Q: What does r²SCAN-D4/SMD//B3LYP-D4 give for the cleavage of the Ge-H bond of Ge(GeH3)3-H (a cluster model of germanium) by HF2⁻ with NH4⁺ in aqueous solution (3 additional explicit water molecules, 1 M preassociated etchant, direct pathway without adduct formation) (remark: this method missed its lab check)?
A: The relative Gibbs energy of the pre-reactive complex (25 °C, separated reactants as zero) is 18.9 kJ/mol, the ΔG‡ vs. separated reactants (Ge–F formation, Ge–H cleavage, H transfer, 25 °C) is 121.2 kJ/mol and the Gibbs free energy of the product complex relative to the separated reactants at 25 °C is 20.5 kJ/mol.

Q: What does PBE0-D3(BJ)/SMD//B3LYP-D4 give for the attack of H2SO4(aq) that breaks the Si–N bond of Si(OH)3-NH2 (a cluster representing silicon nitride) (reactants plus 3 explicit H2O, preformed etchant complex conc. 1 M, associative mechanism) (remark: this method missed its lab check)?
A: The relative Gibbs energy of the pre-reactive complex (25 °C, separated reactants as zero) is -28.7 kJ/mol.

Q: What does PBE0-D3(BJ)/SMD//B3LYP-D4 give for the breaking of the Si-N bond of the SiN_x model cluster SiF3-NHSiF3 by the HF/H3O⁺ pair in water (reactants plus 3 explicit H2O, preformed etchant complex conc. 1 M, associative mechanism) (remark: this method missed its lab check)?
A: The relative Gibbs energy of the pre-reactive complex (25 °C, separated reactants as zero) is 31.8 kJ/mol, the relative free energy ΔG of the adduct IM1 at 25 °C (separated reactants taken as zero) is 15.1 kJ/mol, the relative Gibbs energy of TS2 (hydrogen transfer, 25 °C, separated reactants as zero) is 25.1 kJ/mol, the Gibbs free energy of the second intermediate (adduct) relative to the separated reactants at 25 °C is 3.5 kJ/mol and the Gibbs free energy change from the isolated reactants to transition state 3 (silicon–nitrogen bond scission) at 25 °C is 13.6 kJ/mol.

Q: What does LC-ωPBE-D3(BJ)/SMD//B3LYP-D4 give for aqueous silicon–hydrogen bond oxidation in the Si(GeH3)3–H cluster model of SiGe with H2SO5 as the oxidant (one-step oxidation by 1 molar preassociated etchant with 3 added explicit waters) (remark: this method missed its lab check)?
A: The relative Gibbs energy of the pre-reactive complex (25 °C, separated reactants as zero) is 27.9 kJ/mol, the Gibbs free energy of activation relative to the separated reactants at 25 °C (Si–O and H–O forming, Si–H and O–O breaking, 2 H transferred) is 150.4 kJ/mol and the Gibbs free energy of the product complex relative to the separated reactants at 25 °C is -407.9 kJ/mol.